LDA predicts that YTl2BiSeS3 (Pm) (remark: doubtful: it includes the strain energy of another functional's geometry) has a mixing enthalpy with respect to P2/m YTl$_{2}$BiS$_{4}$ and P2/m YTl$_{2}$BiSe$_{4}$ of 7.001 meV atom⁻¹.